C16H8Cl2CuN2O4 in P21; r²SCAN+rVV10; enthalpy of formation -0.2 eV atom⁻¹